| crystal | space group | case | functional | remark | result |
|---|---|---|---|---|---|
| Sr₄ZnAu | P4/mmm, No. 123 | - | HISS | - | computed electronic band gap 0.00 eV |
| Ba₂SrWO₆ | C2/m, No. 12 | - | PET-OMat-S (machine-learned potential) | - | volume 16.5 Å³/atom |
| lithium aluminum selenide (LiAlSe₂) | P4̄m2, No. 115 | - | r2SCAN+D3(BJ) | - | E_f -1.23 eV/atom |
| AlB₂N₃ | Cmc2₁, No. 36 | - | r2SCAN meta-GGA | - | lowest ω_opt(Γ) (< 0 if imaginary) 224.4 cm⁻¹; direction-averaged lattice contribution to the thermal conductivity at room temperature 115.4 W m-1 K-1; direction-averaged lattice contribution to the thermal conductivity at room temperature with every element isotopically pure 121.3 W m-1 K-1 |
| Hf₂ZrRh | P4/mmm, No. 123 | - | GGA-PBEsol | without LO-TO splitting | highest phonon wavenumber at q = 0 (without LO–TO splitting) 189 cm⁻¹ |
| strontium peroxide (SrO₂) | Pa3̄, No. 205 | - | GGA-PBEsol | - | lowest ω_opt(Γ) (< 0 if imaginary) 75.65 cm⁻¹; average ε∞ 3.254; direction-averaged n(0) 1.804; birefringence (ne − no) 0.000 |
| Mg₂AuNi | P4/mmm, No. 123 | - | HSE06 hybrid DFT | doubtful: it includes the strain energy of another functional's geometry | E_f -0.34 eV/atom |
| In₂SnPb | I4̄m2, No. 119 | -2% [010] uniaxial strain | DFT-LDA | - | computed electronic band gap 0.00 eV |